Computed values

| compound | case | functional | remark | surface segregation energy of the solute from a substitutional site in bulk CoSi2 to the Ti fracture surface, negative when segregation is favorable [eV] |
|---|---|---|---|---|
| copper substituted for silicon at the coincidence interface between silicon-terminated CoSi2(111) and titanium (0001) | 1 solute per 0.86 nm², 7:12 surface unit cell match, twist angle 10.9°, Ti strain -2.2% and -2.2% | r2SCAN | not checked against measurements; an idealized interface, with no sites tried inside the Ti; the partner has distorted; the host has moments that may be an artifact; the interface was relaxed in a higher electronic state; the conductor would break within itself first | 0.07 |